Computed values

Calculations on ordered In0.5Ga0.5B2As3 [Cm] (-3% [001] uniaxial strain) with DFT-PBEsol yield an elastic strain energy of 9.515 meV per atom and a longitudinal stress in uniaxial tension (+) or compression (−) of -5.947 GPa.
With PET-OMat-S (machine-learned potential), we obtain for Sn2TiO4 [P42/mbc] (biaxially strained by +4.5% in the (001) plane) an elastic strain energy of 16.55 meV per atom and a ⟨σ∥⟩ (tension positive) of 4.403 GPa.